rev-vdW-DF2 gives the transition state for diffusion of F into the stepped Mo(321) surface (F coverage 1.8 atoms/nm², between the most stable subsurface sites at depths of up to 2.15 Å and 2.15–4.3 Å) a F vib. freq. (fixed host, lower of 2 modes ⊥ to path) of 365 cm^-1 and a higher frequency of the two F modes orthogonal to the reaction coordinate in a rigid host of 585 cm^-1.
DFT-r2SCAN gives an excess fluorine atom in a-Ta2N (individual cell, minimum-energy site, local environment: Ta at 2.15, 2.19, 2.26 Å) (remark: a learned potential made the glass) a frequency of the lowest of three localized F vibrations with the host held fixed of 275 cm^-1, a median of the three fluorine vibration frequencies in the frozen-host approximation of 331 cm^-1 and a frequency of the highest of three localized F vibrations with the host held fixed of 399 cm^-1.
rev-vdW-DF2 gives Ni/Si-terminated NiSi(111) with F at the transition state for inward diffusion (axes b < a < c, the most weakly bound atom of an adsorbed layer of 10.4 F atoms/nm² (8 per cell), with the others left on the surface, between its most stable site on the surface and that up to 2.15 Å deep) (remark: the saddle leads to a state with another adatom moved) a F vib. freq. (fixed host, lower of 2 modes ⊥ to path) of 196 cm^-1.
rev-vdW-DF2 gives atomic F on the Si-terminated C54-TiSi2(111) surface (axes a < b < c, 1.5 F atoms/nm², most stable site) (remark: the clean surface is partly reconstructed) a frequency ν of the softest of the three localized F modes with the host held fixed of 96 cm^-1, a frequency ν of the second stiffest of the three localized F modes with the host held fixed of 107 cm^-1 and a frequency ν of the stiffest of the three localized F modes with the host held fixed of 585 cm^-1.